Compound	System	Functional	Remark	Quadrupole coupling eQVzz/h of ⁵¹V [MHz]
4H-silicon carbide	vanadium atom occupying a silicon lattice site paired with a carbon self-interstitial, 4H polytype, charge +1, spin 1, on the quasi-cubic site of Si, about C3v symmetry, nucleus: V with 5 C at 1.75 to 2.24 Å and 3 Si at 2.58 Å, part of the defect and with the most spin	DD-PBE0 on HSE06 geometries	not checked against measurements; the ground state is unsure	7.92